Computed values

Crystal	Case	Method	Remark	Result
amorphous indium gallium oxide with an atomic In:Ga ratio of 2:1	O atom (bonded to 1 In and 2 Ga; 2.76 Å from the defect) at an O vacancy holding one H (charge +1; as H on metal; the missing O was bonded to 2 In and 1 Ga; nearest metals Ga at 1.9 Å, In at 2.1 Å, In at 2.7 Å, In at 3.3 Å and In at 3.5 Å)	LAK on r²SCAN geometries	such values missed their lab check; a learned potential made the glass	¹⁷O quadrupole coupling C_Q (eQV_zz/h) 5.37 MHz
hydroxylated α-cristobalite SiO2(101) (single silanols, 4.9 OH/nm²)	band of the Si-O stretch of O bonded to Hf and Si (mixed with the Hf-O stretch of O bonded to Hf and Si; one mode per cell) at the reacting site after the step Hf-O-H* + TiCl4 → Hf-O-TiCl3* + HCl (earlier: HfCl4 binds at O-H and loses Cl as HCl, then H2O replaces the grafted group's Cl with OH, releasing HCl (three times)), simulation cell of 1.6 nm²	r²SCAN+rVV10	such values missed their lab check in r2SCAN+rVV10; the product may have lower forms	harmonic vibrational frequency 1026 cm-1; harmonic band position after H → D exchange 1029 cm-1